Computed values

With PET-OMat-S (machine-learned potential), we obtain for Co substituting for Ti (7-fold site) in Ti5Te4 (I4/m) (1 in 15) a substitution energy of 0.82 eV.
With DFT (PBEsol), we obtain for a Li_Zn center in NbPt9Zn2 (P4/mmm, tetragonal) (1 in 4) a substitution energy of -0.05 eV.
Calculations on Sr substituting for Y in YP5 (P21/m) (1 in 6) with HSE06 hybrid DFT yield a substitution energy of 1.82 eV.
With DFT (PBEsol), we obtain for an Au_Cu center (next to 7 Cu, 2 Ni and 3 Zn) in NiCu7Zn4 (P-1, triclinic) (1 in 14) a substitution energy of -0.05 eV.
With PET-OMat-S (machine-learned potential), we obtain for an Ir_Ru center (8-fold site) in Y3NbRu4 (P4/mmm, tetragonal) (1 in 16) a substitution energy of -1.16 eV.
With BLYP, we obtain for a Bi_V center in Sr3HfV2O9 (P-3m1, trigonal) (1 in 4) (remark: doubtful: it includes the strain energy of another functional's geometry) a substitution energy of 5.80 eV.
With optPBE-vdW, we obtain for a Mg_Ag center (site 1 of 2) in Ag3BiSe4 (I-42m, tetragonal) (1 in 12) (remark: doubtful: it includes the strain energy of another functional's geometry) a substitution energy of -2.50 eV.
Calculations on an Y_Zr center in cubic trizirconium tetranitride (1 in 12) with TM (remark: doubtful: it includes the strain energy of another functional's geometry) yield a substitution energy of 1.37 eV.
Calculations on Sn substituting for Si in Y2Pd5Si2 (P4/mmm) (1 in 8) with r2SCAN meta-GGA yield a substitution energy of 1.21 eV.
With DFT (PBEsol), we obtain for a Ti_As center in Fr2NaAsBr6 (Fm-3m, cubic) (1 in 4) (remark: doubtful: the run may have ended in a false, metastable or unconverged electronic or spin state) a substitution energy of -2.98 eV.
With AM05, we obtain for a Pd_Mg center in pyrite-type magnesium dioxide (1 in 16) (remark: doubtful: it includes the strain energy of another functional's geometry) a substitution energy of 5.89 eV.
Calculations on O substituting for N (next to 6 Hf) in Hf3ZrCN2 (R3m) (1 in 8) with DFT (PBEsol) yield a substitution energy of -1.26 eV.
With BEEF-vdW, we obtain for Al substituting for Sc (site 2 of 3) in Sc5SeS5 (P-1) (1 in 15) (remark: doubtful: it includes the strain energy of another functional's geometry) a substitution energy of 3.14 eV.
Calculations on Zr substituting for Y in rock-salt YN (Fm-3m) (1 in 27) with r2SCAN+D3(BJ)+SOC (remark: doubtful: it includes the strain energy of another functional's geometry) yield a substitution energy of -0.37 eV.
Calculations on a S_P center (site 4 of 6) in GaAl2P3 (Pm, monoclinic) (1 in 12) with MACE-MPA-0 (machine-learned potential) yield a substitution energy of -0.21 eV.
Calculations on a Lu_Sc center in Sc2NO (R-3m, rhombohedral) (1 in 26) with r2SCAN meta-GGA yield a substitution energy of 0.53 eV.